Simulation summary

Ca2 O8 W3 (Cm) by r2SCAN+U (remark: signs depend on the cell's orientation) -> e31 -0.04 C/m², e32 -0.03 C/m², e33 0.46 C/m², e35 0.37 C/m²
Zr(H2PO4)(PO4)·2H2O (P21) by r2SCAN+rVV10 and r2SCAN (remark: signs depend on the cell's orientation) -> e14 0.00 C/m², e16 0.02 C/m², e21 0.24 C/m², e22 -0.05 C/m², e23 0.08 C/m², e25 0.21 C/m²
InRh5S8 (F-43m) by PBEsol+U (remark: signs depend on the cell's orientation) -> e14 -0.13 C/m²
ordered GaSb₀.₁₂₅As₀.₈₇₅ (F4̄3m) by r2SCAN meta-GGA (remark: signs depend on the cell's orientation) -> e14 0.27 C/m²
α-CdIn₂Se₄ by r2SCAN+rVV10 and r2SCAN (remark: signs depend on the cell's orientation) -> e14 0.26 C/m², e36 0.28 C/m²
K3 Li1 Na2 O6 Te1 (Cc) by r2SCAN meta-GGA (remark: signs depend on the cell's orientation) -> e31 0.15 C/m², e32 -0.33 C/m², e33 0.70 C/m², e35 -0.15 C/m²
Cu2 Mg1 S3 Se1 Si1 (Cm) by r2SCAN meta-GGA (remark: signs depend on the cell's orientation) -> e11 0.00 C/m², e12 -0.01 C/m², e13 -0.02 C/m², e15 0.20 C/m², e24 -0.13 C/m², e26 -0.02 C/m²
Bi4 Hf2 Ni4 Zr1 (I4̄2m) by r2SCAN meta-GGA (remark: signs depend on the cell's orientation) -> e14 -0.13 C/m², e36 -0.10 C/m²
ordered Hf₀.₈₇₅Zr₀.₁₂₅O₂ (P1) by r2SCAN meta-GGA (remark: signs depend on the cell's orientation) -> e11 -0.50 C/m², e12 -1.52 C/m², e13 -1.28 C/m², e14 0.01 C/m², e15 -0.02 C/m², e16 -0.07 C/m²
F9 Ga2 In1 (P321) by r2SCAN meta-GGA (remark: signs depend on the cell's orientation) -> e11 0.31 C/m², e14 -0.25 C/m²
B1 F1 K1 O4 P1 (Cc) by r2SCAN meta-GGA (remark: signs depend on the cell's orientation) -> e31 -0.10 C/m², e32 -0.02 C/m², e33 -0.16 C/m², e35 -0.04 C/m²
In1 Sb1 Se1 (Cm) by r2SCAN+rVV10 and r2SCAN (remark: signs depend on the cell's orientation) -> e11 -0.24 C/m², e12 -0.11 C/m², e13 -0.17 C/m², e15 -0.05 C/m², e24 -0.03 C/m², e26 -0.08 C/m²
As4 Se8 Si1 (F4̄3m) by r2SCAN+rVV10 and r2SCAN (remark: signs depend on the cell's orientation) -> e14 -0.28 C/m²
Hg1 Te3 Zn2 (Cc) by r2SCAN+rVV10 and r2SCAN (remark: signs depend on the cell's orientation) -> e11 -0.03 C/m², e12 0.02 C/m², e13 0.00 C/m², e15 -0.02 C/m², e24 -0.04 C/m², e26 0.03 C/m²
Au1 Ba1 P1 Sr1 (F4̄3m) by r2SCAN+rVV10 and r2SCAN (remark: signs depend on the cell's orientation) -> e14 -0.18 C/m²
ZnBe2Te3 (Cc) by r2SCAN meta-GGA (remark: signs depend on the cell's orientation) -> e31 0.10 C/m², e32 0.12 C/m², e33 -0.21 C/m², e35 0.00 C/m²